AgBrCl5Cs2In (I4mm, no. 107) | DFT-PBEsol (remark: doubtful) | ⟨ε_∞⟩: 4.174 | static refractive index n(0) averaged over directions: 2.043
cubic perovskite O3SrTi, V_{Sr} (q = 0) defect, 40-site supercell, all Δμ = 0 relative to the elemental phases | vdW-DF-cx (remark: doubtful: it includes the strain energy of another functional's geometry) | E_f: 9.1 eV